| Compound | Space group | Method | Result |
|---|---|---|---|
| IrZnIn<sub>4</sub> | I4/mcm, #140 | DFT (r2SCAN) | electrons per atom (filled shells, Ir 5d) 8.2; band centre from the Fermi level (filled shells, Ir 5d) -2.57 eV; electrons per atom (filled shells, Zn 3d) 10; band centre from the Fermi level (filled shells, Zn 3d) -7.47 eV; electrons per atom (filled shells, In 5s) 1.1; band centre from the Fermi level (filled shells, In 5s) -5.56 eV |
| AcGa<sub>2</sub>BO<sub>6</sub> | C2/c, #15 | DFT (r2SCAN) | electrons per atom (filled shells, Ga 4s) 0.5; band centre from the valence band top (filled shells, Ga 4s) -5.55 eV; electrons per atom (filled shells, Ga 4p) 0.8; band centre from the valence band top (filled shells, Ga 4p) -3.15 eV; electrons per atom (filled shells, Ac 6d) 1.0; band centre from the valence band top (filled shells, Ac 6d) -2.20 eV |